Simulation summary

* SnNiZr [P6$_3$mc, hexagonal]: DFT (r2SCAN) average atomic basin volume of zirconium from Bader analysis 15.1 Å3, average atomic basin volume of nickel from Bader analysis 16.8 Å3, average atomic basin volume of tin from Bader analysis 23.6 Å3
* Zn$_4$TaTi [Pmmm, orthorhombic]: DFT (r2SCAN) average atomic basin volume of titanium from Bader analysis 11.8 Å3, average atomic basin volume of tantalum from Bader analysis 16.4 Å3, average atomic basin volume of zinc from Bader analysis 15.4 Å3
* ZnSiO$_3$ [Pbca, orthorhombic]: DFT (r2SCAN) average atomic basin volume of zinc from Bader analysis 9.8 Å3, average atomic basin volume of silicon from Bader analysis 2.8 Å3, average atomic basin volume of oxygen from Bader analysis 14.3 Å3
* Ge$_2$O$_7$S [Pmn2$_1$, orthorhombic]: r2SCAN+rVV10 average atomic basin volume of germanium from Bader analysis 7.7 Å3, average atomic basin volume of sulfur from Bader analysis 3.9 Å3, average atomic basin volume of oxygen from Bader analysis 16.7 Å3
* AlGaPdNi [P4mm, tetragonal]: DFT (r2SCAN) average atomic basin volume of nickel from Bader analysis 15.1 Å3, average atomic basin volume of palladium from Bader analysis 18.8 Å3, average atomic basin volume of gallium from Bader analysis 12.3 Å3, average atomic basin volume of aluminum from Bader analysis 6.2 Å3
* Sc2CoNi3Si4 [P-4m2]: DFT (r2SCAN) average atomic basin volume of scandium from Bader analysis 10.7 Å3, average atomic basin volume of cobalt from Bader analysis 13.7 Å3, average atomic basin volume of nickel from Bader analysis 15.0 Å3, average atomic basin volume of silicon from Bader analysis 13.9 Å3
* Rh$_3$Ni$_3$Cr$_2$ [Pmmm, orthorhombic]: DFT (r2SCAN) average atomic basin volume of chromium from Bader analysis 9.7 Å3, average atomic basin volume of nickel from Bader analysis 11.4 Å3, average atomic basin volume of rhodium from Bader analysis 15.3 Å3
* Ba6NiPdAu2 [R3]: DFT (r2SCAN) average atomic basin volume of barium from Bader analysis 38.4 Å3, average atomic basin volume of nickel from Bader analysis 41.1 Å3, average atomic basin volume of palladium from Bader analysis 45.0 Å3, average atomic basin volume of gold from Bader analysis 48.5 Å3
* MgBa$_2$O$_3$ [C2/c, monoclinic]: DFT (r2SCAN) average atomic basin volume of barium from Bader analysis 24.3 Å3, average atomic basin volume of magnesium from Bader analysis 5.0 Å3, average atomic basin volume of oxygen from Bader analysis 17.5 Å3
* AlCuGeS$_4$ [I-4, tetragonal]: DFT (r2SCAN) average atomic basin volume of copper from Bader analysis 13.9 Å3, average atomic basin volume of aluminum from Bader analysis 5.3 Å3, average atomic basin volume of germanium from Bader analysis 13.0 Å3, average atomic basin volume of sulfur from Bader analysis 27.1 Å3
* RbSm₂CuSe₄ [Cmcm, no. 63]: r2SCAN+rVV10 average atomic basin volume of rubidium from Bader analysis 26.0 Å3, average atomic basin volume of samarium from Bader analysis 18.6 Å3, average atomic basin volume of copper from Bader analysis 14.8 Å3, average atomic basin volume of selenium from Bader analysis 34.3 Å3
* BaPt2 [Fd-3m]: DFT (r2SCAN) average atomic basin volume of barium from Bader analysis 21.6 Å3, average atomic basin volume of platinum from Bader analysis 21.1 Å3
* SrAu$_5$Si$_2$Bi [P4/mmm, tetragonal]: DFT (r2SCAN) average atomic basin volume of strontium from Bader analysis 21.4 Å3, average atomic basin volume of gold from Bader analysis 28.7 Å3, average atomic basin volume of silicon from Bader analysis 12.7 Å3, average atomic basin volume of bismuth from Bader analysis 24.3 Å3
* CeMnH5 [Cmcm]: DFT (r2SCAN) average atomic basin volume of cerium from Bader analysis 18.1 Å3, average atomic basin volume of manganese from Bader analysis 10.6 Å3, average atomic basin volume of hydrogen from Bader analysis 6.2 Å3
* CuTh$_2$C$_2$ [I4/mmm, tetragonal]: DFT (r2SCAN) average atomic basin volume of thorium from Bader analysis 21.2 Å3, average atomic basin volume of copper from Bader analysis 17.6 Å3, average atomic basin volume of carbon from Bader analysis 14.9 Å3
* triclinic CaSi$_2$O$_5$: DFT (r2SCAN) average atomic basin volume of calcium from Bader analysis 11.3 Å3, average atomic basin volume of silicon from Bader analysis 2.7 Å3, average atomic basin volume of oxygen from Bader analysis 13.2 Å3
* InZrFe$_2$ [Pmma, orthorhombic]: DFT (r2SCAN) average atomic basin volume of iron from Bader analysis 13.8 Å3, average atomic basin volume of zirconium from Bader analysis 16.4 Å3, average atomic basin volume of indium from Bader analysis 24.1 Å3
* CH$_3$EuO$_7$S [P4$_1$, tetragonal]: r2SCAN+rVV10 average atomic basin volume of europium from Bader analysis 14.7 Å3, average atomic basin volume of hydrogen from Bader analysis 3.0 Å3, average atomic basin volume of carbon from Bader analysis 6.3 Å3, average atomic basin volume of sulfur from Bader analysis 3.3 Å3, average atomic basin volume of oxygen from Bader analysis 14.7 Å3
* K3CrH7 [Fmm2]: DFT (r2SCAN) average atomic basin volume of potassium from Bader analysis 21.3 Å3, average atomic basin volume of chromium from Bader analysis 10.1 Å3, average atomic basin volume of hydrogen from Bader analysis 11.0 Å3
* TlCaVCl6 [P312]: r2SCAN+U+rVV10 average atomic basin volume of thallium from Bader analysis 32.6 Å3, average atomic basin volume of calcium from Bader analysis 13.2 Å3, average atomic basin volume of vanadium from Bader analysis 9.4 Å3, average atomic basin volume of chlorine from Bader analysis 32.8 Å3
* IrRhCuS$_4$ [Imma, orthorhombic]: DFT (r2SCAN) average atomic basin volume of copper from Bader analysis 14.1 Å3, average atomic basin volume of rhodium from Bader analysis 13.7 Å3, average atomic basin volume of iridium from Bader analysis 15.1 Å3, average atomic basin volume of sulfur from Bader analysis 18.9 Å3
* Ga$_4$AuPt$_3$Y$_2$ [P-4m2, tetragonal]: DFT (r2SCAN) average atomic basin volume of yttrium from Bader analysis 15.9 Å3, average atomic basin volume of platinum from Bader analysis 25.3 Å3, average atomic basin volume of gold from Bader analysis 22.6 Å3, average atomic basin volume of gallium from Bader analysis 14.1 Å3
* CsCN$_3$O$_6$ [P2$_1$/c, monoclinic]: DFT (r2SCAN) average atomic basin volume of cesium from Bader analysis 35.6 Å3, average atomic basin volume of carbon from Bader analysis 7.0 Å3, average atomic basin volume of nitrogen from Bader analysis 7.0 Å3, average atomic basin volume of oxygen from Bader analysis 16.0 Å3
* ordered Sn$_{0.8}$Ge$_{0.2}$S [I4, tetragonal]: DFT (r2SCAN) average atomic basin volume of tin from Bader analysis 22.8 Å3, average atomic basin volume of germanium from Bader analysis 18.3 Å3, average atomic basin volume of sulfur from Bader analysis 26.5 Å3